DFT results

LaLuK2F8 [#123], superlattice with 2/2 periodicity; SevenNet-l3i5 (machine-learned potential); V/N 16.3 Å³ per atom
ordered LuSb0.5As0.5 [#166]; HSE06; D(E) averaged from about 0.4 eV below to about 0.4 eV above E_F 0.102 states/eV per atom
HgGeBiSb [I212121], 1 + 1 superlattice; HSE06; calculated band gap 0.00 eV
NbMoSe4 [#160], superlattice with 4/4 periodicity; r2SCAN+D3(BJ); V/N 21.1 Å³ per atom
AlSe [#225]; rSCAN; D(E) averaged from about 0.4 eV below to about 0.4 eV above E_F 0.389 states/eV per atom
Ni2AgPb [I4/mmm]; r2SCAN; D(E) averaged from about 0.4 eV below to about 0.4 eV above E_F 0.618 states/eV per atom
MnCoFe2 [P4/mmm], 1 + 1 superlattice; PBEsol; V/N 10.8 Å³ per atom
In2Al2PNSb2 [#25], superlattice with 1/1 periodicity; r2SCAN; mass density 4.980 g/cm^3; average nearest-neighbor distance 2.403 Å; lattice parameter a 3.932 Å; lattice parameter b 4.170 Å; lattice constant c 11.63 Å; mean separation ⟨d⟩ between phosphorus and its 4 closest neighbors 2.481 Å
Sr4AgAuO4F2 [C2/m]; PBEsol; E_f -2.37 eV atom⁻¹
LiBS2 [#122]; PBEsol; calculated band gap 2.21 eV
Ti2MoCu [P4/mmm]; PBEsol; D(E) averaged from about 0.4 eV below to about 0.4 eV above E_F 0.959 states/eV per atom
Mn2SSe2, sheet, 2L, θ = 180°, Se atop Se; PBEsol+DMFT; largest persistent d-electron local moment in the paramagnet 3.811 μ_B; instantaneous d-shell moment (maximum over sites) 3.953 μ_B